{"compound": "gas-phase proton-transfer reaction SnCl₃F + HF → SnCl₂F₂ + HCl", "method": "ωB97X-D3(BJ)", "Sn-F distance (new bond, first product) [Å]": 1.89, "Sn-F Mayer BO (bond formed, product 1)": 0.88, "Hirshfeld atomic charge of tin in product 1 [e]": 0.75, "H-Cl distance (new bond, second product) [Å]": 1.28, "Mayer bond order (MBO) of the newly formed H–Cl bond in the second product": 0.99}